## In2Ga2N3As in Pm, #6
GFN1-xTB (tight binding) results
Hill shear modulus: 28.06 GPa
Hill Young's modulus E_H: 75.00 GPa
Poisson's ratio (Hill): 0.337
empirically estimated Vickers hardness: 4.237 GPa
polycrystalline longitudinal elastic wave velocity v_l: 4.376 km/s
polycrystalline shear wave velocity: 2.172 km/s